DFT results

Compound & Space group & Functional & Result \\
\hline
In2 La1 Ni3 & P-62m, No. 189 & PBE & a-axis lattice constant 9.381 Å; cell length c 4.337 Å \\
Al2 As1 Bi2 In1 & Cm, No. 8 & r2SCAN & E_f -0.16 eV atom⁻¹ \\